First-principles data

PBEsol+U predicts that wolframite-type MnMoO<sub>4</sub> (-2.25% biaxial strain in the (001) plane, other dimensions held) has a largest local spin magnetic moment μ<sub>spin</sub> of 4.398 μ_B. DFT-PBEsol predicts that hexagonal CaHMgP in P6<sub>3</sub>mc, hexagonal has a directional harmonic mean hole mass ⟨1/m<sub>h</sub>*⟩⁻¹ of 0.501 m_0. HSE06+D3(BJ) predicts that monoclinic C<sub>6</sub>Cl<sub>2</sub>F<sub>4</sub> in P2<sub>1</sub>/c, monoclinic (remark: doubtful: it includes the strain energy of another functional's geometry) has a formation energy from the elements of -0.65 eV atom⁻¹. r2SCAN+D3(BJ) gives TlGaSeTe in P-6m2 (-1.5% biaxial strain in the (0001) plane) an ε<sub>⊥</sub> (normal to the (0001) plane) of 1.088 %. r2SCAN+rVV10 predicts that tetragonal Al<sub>7</sub>Ni<sub>3</sub>Pt<sub>2</sub>Rh<sub>2</sub> in P4/mmm, tetragonal has a theoretical band-gap energy of 0.00 eV. DFT-HSE06 predicts that hexagonal InS<sub>2</sub>Sc in P6<sub>3</sub>/mmc, hexagonal (-0.5% biaxial strain in the (10-10) plane) has a conduction-band effective mass of 0.39 m_0. DFT-HSE06 gives PtPd3 in Cmmm a bulk modulus of 202 GPa. r2SCAN+D3(BJ) gives C22H24S4 in P-1 a lowest zone-center optical phonon frequency (negative if imaginary) of -27.81 cm-1. DFT (LDA) gives tetragonal Al<sub>2</sub>CrIr<sub>2</sub>NiTi<sub>2</sub> in P-4m2, tetragonal a lowest zone-center optical phonon frequency (negative if imaginary) of 117.5 cm-1. DFT (LDA) predicts that HfCo2Ga in Fm-3m has an electronic density of states near the Fermi level (within about 0.4 eV) of 0.759 states/eV per atom and a largest local spin magnetic moment μ<sub>spin</sub> of 0.000 μ_B. DFT-r2SCAN predicts that Rb2NiF5 in P4/mmm (spins ferromagnetic) has a magnetic moment per atom of 0.12 μ_B/atom. mBEEF predicts that tetragonal AgAu<sub>2</sub>Sc<sub>3</sub> in P4/mmm, tetragonal has an electronic density of states near the Fermi level (within about 0.2 eV) of 0.611 states/eV per atom.